## β-Sn3N4 (P63/m), S substituting for N (site 1 of 2), 1 in 16
GGA-PBEsol results
theoretical gap between filled and empty levels: 0.000 eV